Ag1 In4 Pt2 (R-3m) / r2SCAN / Vzz at the Pt nucleus: -12.2 ×10²¹ V/m² / EFG asymmetry (Pt): 0.00
MgNi2IrC (P4/mmm) / r2SCAN / Vzz at the Ir nucleus: -23.0 ×10²¹ V/m² / EFG asymmetry (Ir): 0.00 / absolute value of eQV_zz/h at the iridium nucleus: 453 MHz / maximum iridium nuclear quadrupole resonance (NQR) frequency: 226 MHz
Au1 La4 Pt3 (Pmm2) / r2SCAN / Vzz at the Au nucleus: 18.8 ×10²¹ V/m² / EFG asymmetry (Au): 0.01 / absolute value of eQV_zz/h at the gold nucleus: 249 MHz / maximum gold nuclear quadrupole resonance (NQR) frequency: 125 MHz
As1 Au1 O2 (C2) / r²SCAN+rVV10 / Vzz at the Au nucleus: -41.3 ×10²¹ V/m² / EFG asymmetry (Au): 0.23 / absolute value of eQV_zz/h at the gold nucleus: 546 MHz / maximum gold nuclear quadrupole resonance (NQR) frequency: 276 MHz
Au1 Mg1 Mn2 N1 (P4/mmm) / r2SCAN / Vzz at the Au nucleus: -9.58 ×10²¹ V/m² / EFG asymmetry (Au): 0.00 / absolute value of eQV_zz/h at the gold nucleus: 127 MHz / maximum gold nuclear quadrupole resonance (NQR) frequency: 63.4 MHz
AuRhF6 (R-3) / r2SCAN / Vzz at the Au nucleus: -2.08 ×10²¹ V/m² / EFG asymmetry (Au): 0.00 / absolute value of eQV_zz/h at the gold nucleus: 27.5 MHz / maximum gold nuclear quadrupole resonance (NQR) frequency: 13.8 MHz
La2Pt3Zn6 (P-62m) / r2SCAN / Vzz at the La nucleus: 0.77 ×10²¹ V/m² / absolute value of eQV_zz/h at the lanthanum nucleus: 3.83 MHz / maximum lanthanum nuclear quadrupole resonance (NQR) frequency: 0.821 MHz / Vzz at the Pt nucleus: -26.9 ×10²¹ V/m² / EFG asymmetry (Pt): 0.55
Hf1 Rh1 Sc2 (P4/mmm) / r2SCAN / Vzz at the Sc nucleus: -0.60 ×10²¹ V/m² / EFG asymmetry (Sc): 0.00 / absolute value of eQV_zz/h at the scandium nucleus: 3.17 MHz / maximum scandium nuclear quadrupole resonance (NQR) frequency: 0.679 MHz / Vzz at the Hf nucleus: 13.3 ×10²¹ V/m² / EFG asymmetry (Hf): 0.00